Computed values

compound  case  theory  remark  result
clean (110) surface of tungsten  reaction [C2H5S]* + Hf(NMe2)4 → NMe2* + [C2H5S]Hf(NMe2)3 (Hf(NMe2)4 = tetrakis(dimethylamido)hafnium) at a full inhibitor layer of ethanethiol (bound by EtSH → C2H5S* + ½ H2; 6.1 per nm²), 1.48 nm² cell, gas at 10 Pa  transition-state theory on optB88-vdW//r2SCAN+rVV10  not checked against measurements; from a constrained structure, not a true saddle; the final products' energy is unknown; with estimated vibrations  log10 of the site-normalized net reaction rate in s⁻¹ at 150 °C, with competing channels neglected -61.7; log10 of the site-normalized net reaction rate in s⁻¹ at 250 °C, with competing channels neglected -51.2; log10 of the site-normalized net reaction rate in s⁻¹ at 350 °C, with competing channels neglected -44.1
OH-terminated amorphous HfO₂ (6.7 OH nm⁻²)  reaction O-H* + HfCp2Me2 → O-Hf(C5H5)Me2* + CpH (HfCp2Me2 = bis(cyclopentadienyl)dimethylhafnium) at a full inhibitor layer of aniline (bound by aniline + OH* → C6H6N* + H2O; 4.2 per nm²), 1.19 nm² cell, gas at 10 Pa  transition-state theory on HSE06-D3(BJ)//r2SCAN+rVV10  not checked against measurements; from a constrained structure, not a true saddle; one patch of a glass that a learned potential made; the final products' energy is unknown; with estimated vibrations  log10 of the site-normalized net reaction rate in s⁻¹ at 150 °C, with competing channels neglected -69.1; log10 of the site-normalized net reaction rate in s⁻¹ at 250 °C, with competing channels neglected -56.4; log10 of the site-normalized net reaction rate in s⁻¹ at 350 °C, with competing channels neglected -47.8
bare Ru(0001)  reaction Ru(EtCp)(dmpd) → C14H19Ru* + H* (by C-H scission; Ru(EtCp)(dmpd) = (2,4-dimethylpentadienyl)(ethylcyclopentadienyl)ruthenium) at a full inhibitor layer of pyridine (bound by pyridine → pyridine*; 2.5 per nm²), 1.57 nm² cell, gas at 10 Pa  transition-state theory on rev-vdW-DF2//r2SCAN+rVV10  not checked against measurements; assumes that the H is carried off; with estimated vibrations  log10 of the site-normalized net reaction rate in s⁻¹ at 150 °C, with competing channels neglected -14.2; log10 of the site-normalized net reaction rate in s⁻¹ at 250 °C, with competing channels neglected -11.7; log10 of the site-normalized net reaction rate in s⁻¹ at 350 °C, with competing channels neglected -10.0
clean (110) surface of molybdenum  reaction [C3H5O]* + MoCl5 → Cl* + [C3H5O]MoCl4* at a full inhibitor layer of acetone (bound by acetone → C3H5O* + ½ H2; 4.6 per nm²), 1.54 nm² cell, gas at 10 Pa  transition-state theory on r2SCAN+rVV10  not checked against measurements; each molecule is taken to wait as the bound ion; from a constrained structure, not a true saddle; the adsorbed precursor is ionized, so this holds only at about one per cell; the product can fall back, so it assumes a further step that takes 1 s; the top may be a constrained point on the way into the layer; with estimated vibrations  log10 of the site-normalized net reaction rate in s⁻¹ at 250 °C, with competing channels neglected 0.9; log10 of the site-normalized net reaction rate in s⁻¹ at 400 °C, with competing channels neglected 0.2; log10 of the site-normalized net reaction rate in s⁻¹ at 550 °C, with competing channels neglected -2.0
OH-terminated amorphous Al₂O₃ (7.2 OH nm⁻²)  reaction SnCl4 → SnCl3* + Cl*, 1.11 nm² cell, gas at 10 Pa  transition-state theory on ωB97M-V//r2SCAN+rVV10  r2SCAN+rVV10 missed its lab check on sticking probabilities; one patch of a glass that a learned potential made; other bonds change too; the product can fall back, so it assumes a further step that takes 1 s; the slab has a lower form; with estimated vibrations  log10 of the site-normalized net reaction rate in s⁻¹ at 150 °C, with competing channels neglected -6.7; log10 of the site-normalized net reaction rate in s⁻¹ at 250 °C, with competing channels neglected -5.7; log10 of the site-normalized net reaction rate in s⁻¹ at 350 °C, with competing channels neglected -6.3; log10 of the site-normalized net reaction rate in s⁻¹ at 450 °C, with competing channels neglected -7.5
methylated amorphous SiO2 (a model of SiOCH), with 2.8 Si-CH3 and 1.4 OH per nm²  reaction O-H* + Ru(acac)3 → O-Ru(acac)2* + Hacac (Ru(acac)3 = tris(acetylacetonato)ruthenium) at a full inhibitor layer of acetic acid (bound by AcOH + OH* → C2H3O2* + H2O; 0.7 per nm²), 1.45 nm² cell, gas at 10 Pa  transition-state theory on HSE06-D3(BJ)//r2SCAN+rVV10  not checked against measurements; crowded by its periodic images; one patch of a glass that a learned potential made; the slab may have a lower form; with estimated vibrations  log10 of the site-normalized net reaction rate in s⁻¹ at 150 °C, with competing channels neglected -21.7; log10 of the site-normalized net reaction rate in s⁻¹ at 250 °C, with competing channels neglected -18.5; log10 of the site-normalized net reaction rate in s⁻¹ at 350 °C, with competing channels neglected -16.3
clean (111) surface of copper  reaction HfCp(NMe2)3 → Hf(C5H5)(NMe2)2* + NMe2* (HfCp(NMe2)3 = (cyclopentadienyl)tris(dimethylamido)hafnium) at a full inhibitor layer of butylamine (bound by BuNH2 → C4H10N* + ½ H2; 6.1 per nm²), 1.48 nm² cell, gas at 10 Pa  transition-state theory on rev-vdW-DF2//r2SCAN+rVV10  not checked against measurements; a surface atom is drawn up, over an unknown barrier; an inhibitor lifts off the surface, over an unknown barrier; from a constrained structure, not a true saddle; includes a rearrangement of the surface; the final products' energy is unknown; with estimated vibrations  log10 of the site-normalized net reaction rate in s⁻¹ at 150 °C, with competing channels neglected -32.6; log10 of the site-normalized net reaction rate in s⁻¹ at 250 °C, with competing channels neglected -27.4; log10 of the site-normalized net reaction rate in s⁻¹ at 350 °C, with competing channels neglected -23.9
bare TiN(100)  reaction RuCp2 → C10H9Ru* + H* (by C-H scission, on the surface's metal atoms; RuCp2 = bis(cyclopentadienyl)ruthenium) at a full inhibitor layer of butanethiol (bound by BuSH → C4H9S* + ½ H2; 5.6 per nm²), less one molecule per cell,, 1.78 nm² cell, gas at 10 Pa  transition-state theory on rev-vdW-DF2//r2SCAN+rVV10  not checked against measurements; from a constrained structure, not a true saddle; the final products' energy is unknown; the reference layer relaxed to a lower form; with estimated vibrations  log10 of the site-normalized net reaction rate in s⁻¹ at 150 °C, with competing channels neglected -43.9; log10 of the site-normalized net reaction rate in s⁻¹ at 250 °C, with competing channels neglected -35.5; log10 of the site-normalized net reaction rate in s⁻¹ at 350 °C, with competing channels neglected -29.7
amorphous WO₃ with 4.1 × 10¹⁴ OH/cm² (model of W native oxide)  reaction Ru(C6H6)(chd) → Ru(C6H6)* + chd (Ru(C6H6)(chd) = (benzene)(1,3-cyclohexadiene)ruthenium), 1.46 nm² cell, gas at 10 Pa  transition-state theory on rev-vdW-DF2//r2SCAN+rVV10  this method missed its lab check on sticking probabilities; a lower path may exist; from a constrained structure, not a true saddle; its electronic state is in doubt; may be too low, as electrons probably enter the slab's coarsely sampled conduction band; one patch of a glass that a learned potential made; with estimated vibrations  log10 of the site-normalized net reaction rate in s⁻¹ at 150 °C, with competing channels neglected -11.8; log10 of the site-normalized net reaction rate in s⁻¹ at 250 °C, with competing channels neglected -9.8; log10 of the site-normalized net reaction rate in s⁻¹ at 350 °C, with competing channels neglected -8.4; log10 of the site-normalized net reaction rate in s⁻¹ at 450 °C, with competing channels neglected -7.4
OH-terminated amorphous TiO₂ (4.1 OH nm⁻²)  reaction O-[C4H12NSi]* + HfCl4 → O-HfCl3* + [C4H12NSi]Cl* at a full inhibitor layer of bis(dimethylamino)dimethylsilane (bound by SiMe2(NMe2)2 + H* → SiC4H12N* + C2H7N; 2.0 per nm²), 1.46 nm² cell, gas at 10 Pa  transition-state theory on r2SCAN+rVV10  not checked against measurements; one patch of a glass that a learned potential made; the product can fall back, so it assumes a further step that takes 1 s; with estimated vibrations  log10 of the site-normalized net reaction rate in s⁻¹ at 150 °C, with competing channels neglected -5.6; log10 of the site-normalized net reaction rate in s⁻¹ at 250 °C, with competing channels neglected -5.9; log10 of the site-normalized net reaction rate in s⁻¹ at 350 °C, with competing channels neglected -7.2
amorphous Si₃N₄ surface with 4.3 NH₂ nm⁻² and 4.3 NH nm⁻²  reaction N-H* + HfCp(NMe2)3 → N-Hf(C5H5)(NMe2)2* + HNMe2 (HfCp(NMe2)3 = (cyclopentadienyl)tris(dimethylamido)hafnium) at a full inhibitor layer of acetylacetone (enol) (bound by Hacac + NH2* → C5H7O2* + NH3; 3.4 per nm²), less one molecule per cell,, 1.16 nm² cell, gas at 10 Pa  transition-state theory on r2SCAN+rVV10  not checked against measurements; from a constrained structure, not a true saddle; its edge-sharing tetrahedra may be unusually reactive; one patch of a glass that a learned potential made; the slab has a lower form; with estimated vibrations  log10 of the site-normalized net reaction rate in s⁻¹ at 150 °C, with competing channels neglected -20.0; log10 of the site-normalized net reaction rate in s⁻¹ at 250 °C, with competing channels neglected -17.0; log10 of the site-normalized net reaction rate in s⁻¹ at 350 °C, with competing channels neglected -14.9
amorphous Ta2O5 with 4.7 OH per nm²  reaction [C5H7O2]* + Ru(tmm)(CO)3 → [C5H7O2]Ru(tmm)(CO)2* + CO (Ru(tmm)(CO)3 = tricarbonyl(trimethylenemethane)ruthenium) at a full inhibitor layer of acetylacetone (enol) (bound by Hacac + OH* → C5H7O2* + H2O; 3.1 per nm²), 1.27 nm² cell, gas at 10 Pa  transition-state theory on ωB97M-V//r2SCAN+rVV10  not checked against measurements; an unconfirmed saddle; one patch of a glass that a learned potential made; the slab has a lower form; with estimated vibrations  log10 of the site-normalized net reaction rate in s⁻¹ at 150 °C, with competing channels neglected -18.6; log10 of the site-normalized net reaction rate in s⁻¹ at 250 °C, with competing channels neglected -15.2; log10 of the site-normalized net reaction rate in s⁻¹ at 350 °C, with competing channels neglected -12.8
hydroxylated m-ZrO₂(1̄11) with 4.5 bridging OH/nm²  reaction O-H* + Ru(EtCp)(NC4H4) → O-Ru(EtCp)* + pyrrole (Ru(EtCp)(NC4H4) = (ethylcyclopentadienyl)(pyrrolyl)ruthenium), 1.33 nm² cell, gas at 10 Pa  transition-state theory on r2SCAN+rVV10  this method missed its lab check on sticking probabilities; a higher saddle may lie on the way; a lower path may exist  log10 of the site-normalized net reaction rate in s⁻¹ at 150 °C, with competing channels neglected -3.6; log10 of the site-normalized net reaction rate in s⁻¹ at 250 °C, with competing channels neglected -0.4; log10 of the site-normalized net reaction rate in s⁻¹ at 350 °C, with competing channels neglected 0.0; log10 of the site-normalized net reaction rate in s⁻¹ at 450 °C, with competing channels neglected 0.0
wurtzite CoO(0001) with 5.7 bridging OH per nm² (a model of cobalt's native oxide)  reaction OH* + H2 → H* + H2O, 1.40 nm² cell, gas at 10 Pa  transition-state theory on HSE06-D3(BJ)//r2SCAN+rVV10  r2SCAN+rVV10 missed its lab check on barriers; with estimated vibrations  log10 of the site-normalized net reaction rate in s⁻¹ at 150 °C, with competing channels neglected -9.8; log10 of the site-normalized net reaction rate in s⁻¹ at 250 °C, with competing channels neglected -6.7; log10 of the site-normalized net reaction rate in s⁻¹ at 350 °C, with competing channels neglected -4.7; log10 of the site-normalized net reaction rate in s⁻¹ at 450 °C, with competing channels neglected -3.2
Cl-terminated Si₀.₅Ge₀.₅(100)-(2×1) (one Cl per dimer atom)  reaction Cl* + SiH4 → H* + SiH3Cl, 1.22 nm² cell, gas at 10 Pa  transition-state theory on ωB97M-V//r2SCAN+rVV10  r2SCAN+rVV10 missed its lab check on sticking probabilities; one random arrangement of the alloy  log10 of the site-normalized net reaction rate in s⁻¹ at 150 °C, with competing channels neglected -12.8; log10 of the site-normalized net reaction rate in s⁻¹ at 250 °C, with competing channels neglected -10.0; log10 of the site-normalized net reaction rate in s⁻¹ at 350 °C, with competing channels neglected -8.1; log10 of the site-normalized net reaction rate in s⁻¹ at 450 °C, with competing channels neglected -6.6
clean (111) surface of platinum  reaction [C5H6O2]H* + HfCl4 → [C5H6O2]HfCl3* + HCl at a full inhibitor layer of acetylacetone (enol) (bound by Hacac → C5H7O2* + ½ H2; 2.4 per nm²), 1.67 nm² cell, gas at 10 Pa  transition-state theory on r2SCAN+rVV10  not checked against measurements; with estimated vibrations  log10 of the site-normalized net reaction rate in s⁻¹ at 150 °C, with competing channels neglected 3.6; log10 of the site-normalized net reaction rate in s⁻¹ at 250 °C, with competing channels neglected 3.4; log10 of the site-normalized net reaction rate in s⁻¹ at 350 °C, with competing channels neglected 2.9